DFT results

When Ba$_2$Cu$_2$In [Cmmm, orthorhombic] is calculated with r2SCAN meta-GGA, the interband part of Im ε(ω) at a photon energy of 3 eV is 7.5 and the interband part of Im ε(ω) at a photon energy of 5 eV is 3.1.
When RhPd$_2$Pt [P6$_3$/mmc, hexagonal] is calculated with r2SCAN meta-GGA, the interband part of Im ε(ω) at a photon energy of 3 eV is 12 and the interband part of Im ε(ω) at a photon energy of 5 eV is 4.3.
We ran r2SCAN meta-GGA on Pt$_5$Ga$_3$ [Cmmm, orthorhombic] and found that its interband part of Im ε(ω) at a photon energy of 3 eV is 15 and its interband part of Im ε(ω) at a photon energy of 5 eV is 8.2.
When Sr2Au5Zn5 [Pmmm] is calculated with r2SCAN meta-GGA, the interband part of Im ε(ω) at a photon energy of 3 eV is 4.4 and the interband part of Im ε(ω) at a photon energy of 5 eV is 5.4.
When Rh2Ir3 [I4/mmm] is calculated with r2SCAN meta-GGA, the interband part of Im ε(ω) at a photon energy of 0.5 eV is 124, the interband part of Im ε(ω) at a photon energy of 0.75 eV is 72, the interband part of Im ε(ω) at a photon energy of 1 eV is 53, the interband part of Im ε(ω) at a photon energy of 1.25 eV is 45, the interband part of Im ε(ω) at a photon energy of 1.5 eV is 40 and the interband part of Im ε(ω) at a photon energy of 2 eV is 38.
When MnCoRh$_4$Ga$_2$ [P4/mmm, tetragonal] is calculated with r2SCAN meta-GGA, the interband part of Im ε(ω) at a photon energy of 0.5 eV is 16, the interband part of Im ε(ω) at a photon energy of 0.75 eV is 17, the interband part of Im ε(ω) at a photon energy of 1 eV is 25, the interband part of Im ε(ω) at a photon energy of 1.25 eV is 30, the interband part of Im ε(ω) at a photon energy of 1.5 eV is 31 and the interband part of Im ε(ω) at a photon energy of 2 eV is 25.
When SrAg6In4 [P-6] is calculated with r2SCAN meta-GGA, the interband part of Im ε(ω) at a photon energy of 3 eV is 8.2 and the interband part of Im ε(ω) at a photon energy of 5 eV is 3.5.
When Cu13Zn3 [P-6m2] is calculated with r2SCAN meta-GGA, the interband part of Im ε(ω) at a photon energy of 3 eV is 6.0 and the interband part of Im ε(ω) at a photon energy of 5 eV is 7.2.